Simulation summary

- BaNdO<sub>4</sub>B (Pm, no. 6): r²SCAN static dielectric constant 22.0